Simulation summary

| Crystal | Symmetry | System | Theory | Remark | Result |
|---|---|---|---|---|---|
| FeCoNiAl | F-43m | Ir substituting for Co, 1 in 8 | DFT-r2SCAN | - | density of states within about 0.4 eV of the Fermi energy 0.645 states/eV per atom; spin polarization around the Fermi energy -58.59 %; total magnetic moment per cell 42.28 μB; max. atomic spin moment m<sub>s</sub> 3.199 μB |
| GeZrSSe3 | P1 | - | r²SCAN+rVV10 | - | density of states within about 0.4 eV of the Fermi energy 0.150 states/eV per atom |
| HfPtNiZn | I-4m2, tetragonal | - | optPBE-vdW | - | density of states within about 0.4 eV of the Fermi energy 0.503 states/eV per atom |
| ZrTiNi<sub>2</sub>Ge<sub>4</sub> | P4mm, tetragonal | Bi substituting for Ge (Bi<sub>Ge</sub>) (site 1 of 3), site fraction 1/16 | DFT (LDA) | - | density of states within about 0.4 eV of the Fermi energy 0.688 states/eV per atom |
| MoFeGa | P-62m | neutral Fe vacancy (next to 2 Fe, 6 Ga and 3 Mo), 27-atom cell | DFT-r2SCAN | doubtful | density of states within about 0.4 eV of the Fermi energy 0.572 states/eV per atom; spin polarization around the Fermi energy 0.14 %; total magnetic moment per cell 6.685 μB; max. atomic spin moment m<sub>s</sub> 2.105 μB |
| LaRh<sub>3</sub> | C2/m, monoclinic | Pt substituting for Rh (Pt<sub>Rh</sub>) (site 3 of 3), site fraction 1/27 | HSE12s | - | density of states within about 0.4 eV of the Fermi energy 0.640 states/eV per atom |
| NbFeIrAl | F-43m, cubic | neutral Ir vacancy (V<sub>Ir</sub>), 32-atom host supercell | DFT-PBEsol | - | density of states within about 0.4 eV of the Fermi energy 0.546 states/eV per atom; spin polarization around the Fermi energy 56.63 %; total magnetic moment per cell 4.695 μB; max. atomic spin moment m<sub>s</sub> 1.364 μB |
| Y<sub>5</sub>Rh<sub>2</sub>Au | Fmmm, orthorhombic | neutral Au-on-Y antisite defect (Au<sub>Y</sub>) (4-fold site), 32-atom host supercell | DFT-PBEsol | - | density of states within about 0.4 eV of the Fermi energy 0.838 states/eV per atom |
| Y<sub>2</sub>Co<sub>3</sub>AlGe<sub>4</sub> | P-4m2, tetragonal | neutral Ge-on-Co antisite defect (Ge<sub>Co</sub>) (5-fold site), 30-atom host supercell | DFT-PBEsol | - | density of states within about 0.4 eV of the Fermi energy 0.551 states/eV per atom; total magnetic moment per cell 0.000 μB; max. atomic spin moment m<sub>s</sub> 0.000 μB |
| La<sub>2</sub>Pt<sub>3</sub>InGe<sub>4</sub> | P-4m2, tetragonal | neutral Ge vacancy (V<sub>Ge</sub>) (site 1 of 3), 30-atom host supercell | HSEsol | - | density of states within about 0.4 eV of the Fermi energy 0.299 states/eV per atom |
| Cu<sub>2</sub>SnTe<sub>3</sub> | Cm, monoclinic | Si substituting for Sn (Si<sub>Sn</sub>), site fraction 1/5 | DFT-HSE06 | doubtful: the average over energy may be far from the value at the Fermi level itself, and can even change the other way | density of states within about 0.4 eV of the Fermi energy 0.049 states/eV per atom |
| PtAlO<sub>4</sub> | I4<sub>1</sub>md, tetragonal | - | HSE03+SOC | - | density of states within about 0.4 eV of the Fermi energy 0.327 states/eV per atom |